C8H2Br4O4 (C2/m) was studied in rVV10, where its length of lattice vector a equals 7.931 Å, its lattice parameter b equals 11.54 Å, its cell length c equals 6.215 Å, its density ρ equals 2.828 g cm⁻³, its mean nearest-neighbour distance equals 1.392 Å and its ∠(a, c) of the conventional cell equals 95.95 degrees.
Within LDA, HfZrAg (P4/mmm) (remark: doubtful: it includes the strain energy of another functional's geometry) is found to have a relative energy vs. the P4/nmm polymorph of -0.21 meV per atom.
Within HSE12s, Mn5B2 (C2/c) (uniaxially strained by +3% along [010], zero transverse strain) is found to have a theoretical E_gap of 0.00 eV.
Ca3Ni7SiGe (R-3m) (ordered R-3m structure with 0% unlike-atom pairs) was studied in r2SCAN+rVV10, where its density of states within about 0.4 eV of the Fermi energy equals 0.544 states/eV per atom and its energy difference ΔE with respect to the R3m ordered configuration equals -3.371 meV per atom.
Within rev-vdW-DF2, AsSeBr (P3m1) is found to have a theoretical minimum direct band gap of 1.141 eV.
Within PBEsol, VCoSi (R-3m) (remark: without LO-TO splitting) is found to have a highest phonon wavenumber at q = 0 (without LO–TO splitting) of 379 1/cm.
TaOsAgO6 (P312) was studied in MACE-MPA-0 (machine-learned potential), where its incompressibility equals 60 GPa.
Within r2SCAN, PdAlCl6 (P-1) is found to have a density ρ of 3.419 g cm⁻³, a mean nearest-neighbour distance of 2.316 Å, a length of lattice vector a of 5.894 Å, a lattice parameter b of 5.968 Å, a cell length c of 6.336 Å and a mean bond length between the Al site and its 6 nearest neighbours of 2.333 Å.
Within MACE-MPA-0 (machine-learned potential), BeHgPbSe4 (C2) is found to have a volume per atom of 27.8 Å³ per atom.
Ni5Al6 (Immm) was studied in optB88-vdW, where its density of states within about 0.4 eV of the Fermi energy equals 0.397 states/eV per atom.
Within r2SCAN+rVV10, Ta2NbWSe8 (Pmm2) (+4.5% (010) biaxial strain, out-of-plane dimension fixed) is found to have a density of states within about 0.4 eV of the Fermi energy of 0.563 states/eV per atom, a strain energy per atom of 56.36 meV per atom and an avg. in-plane stress (+ = tension) of 8.438 GPa.
In4Ga3AlAs8 (P-4m2) was studied in r2SCAN+rVV10, where its harmonic mean of the directional hole effective masses equals 0.085 m0.
Li3NpSe4 (Fmmm) was studied in PBEsol, where its aggregate shear-wave velocity VS equals 1.941 km/s and its θD from the mean sound velocity equals 235.1 K.
Within WC, TiMnAu6 (P4/mmm) (remark: doubtful: it includes the strain energy of another functional's geometry) is found to have a formation energy of -0.06 eV/atom.
Within r2SCAN, Cu6Si2O7 (C2/m) is found to have a formation energy of -1.33 eV/atom.
Within r2SCAN, TiMoGe (Pnma) (under uniaxial strain of +1% in the [010] direction) is found to have a density of states within about 0.4 eV of the Fermi energy of 0.495 states/eV per atom, a strain energy per atom of 0.758 meV per atom and a σ (uniaxial, tension positive) of 1.554 GPa.
Au2HgGeTe2S2 (C2) was studied in PBEsol, where its density ρ equals 7.868 g cm⁻³, its mean nearest-neighbour distance equals 2.472 Å, its length of lattice vector a equals 8.425 Å, its lattice parameter b equals 11.70 Å, its cell length c equals 5.530 Å and its ∠(a, c) of the conventional cell equals 130.2 degrees.
NbRu5Al4 (P4/mmm) (under 5 GPa) was studied in LDA, where its density of states within about 0.2 eV of the Fermi energy equals 0.618 states/eV per atom.
Within r2SCAN, Mg4Zn3O7 (R-3m) is found to have a formation energy of -2.40 eV/atom.
Within PBEsol, MnCu2SeO6 (R3) (on the lattice of MnCu2TeO6) is found to have a largest local spin magnetic moment μ_spin of 2.166 Bohr magnetons.
Within r2SCAN, Al5N3P2 (I4/mmm) is found to have a volume per atom of 11.8 Å³ per atom.
Within r2SCAN+D3(BJ), Cu2ZnCdGa2S6 (P1) (biaxial ε∥ = -2.4%, (001) plane) is found to have an electron effective mass of 0.18 m0.
Within EAM (force field), Fe5Co2Pd (R3m) (remark: without LO-TO splitting) is found to have a highest phonon wavenumber at q = 0 (without LO–TO splitting) of 278 1/cm.
CdGa2 (I4/mmm) was studied in PET-OMat-S (machine-learned potential), where its stiffness matrix element C44 equals 5.81 GPa, its Poisson's ratio (Hill) equals 0.439, its polycrystalline longitudinal elastic wave velocity vl equals 2.783 km/s, its aggregate shear-wave velocity VS equals 0.919 km/s and its θD from the mean sound velocity equals 113.6 K.
TaMnAu6 (C2/m) was studied in PBEsol (remark: without LO-TO splitting), where its highest phonon wavenumber at q = 0 (without LO–TO splitting) equals 173 1/cm.
Within HSE06, ZnAl4As4S (R3m) is found to have a theoretical E_gap of 2.13 eV.
TaNb2W4Ru (R-3m) was studied in r2SCAN, where its formation energy equals -0.03 eV/atom.
WIrNi2 (I4/mmm) was studied in PET-OMat-S (machine-learned potential), where its GH equals 113.3 GPa, its polycrystalline Young's modulus (Hill) equals 297.6 GPa, its stiffness matrix element C11 equals 387.7 GPa, its stiffness matrix element C12 equals 247.4 GPa, its stiffness matrix element C13 equals 194.1 GPa and its stiffness matrix element C33 equals 355.2 GPa.
Within PET-OMat-S+D3(BJ) (machine-learned potential), GaAlSe3 (Cmc21) (uniaxially strained by +2% along [001], zero transverse strain) is found to have a strain energy per atom of 3.206 meV per atom and a σ (uniaxial, tension positive) of 2.151 GPa.
V2WFe3Co6 (R3m) was studied in PBE, where its total magnetic moment per atom equals 0.61 μB per atom.
Mg2Ga2O5 (P63/mmc) was studied in RS-DDH, where its theoretical minimum direct band gap equals 5.040 eV and its optical transition energy (median) equals 12.44 eV.
Within LAK, Pd3Cd (Pm-3m) is found to have a volume per atom of 17.5 Å³ per atom.